With r2SCAN, we obtain for silver diffusion along the (001) Σ5 twist boundary in fcc Cu (remark: this method missed its lab check) a segregation energy relative to the most stable site in bulk Cu (negative = favourable) of -0.52 eV.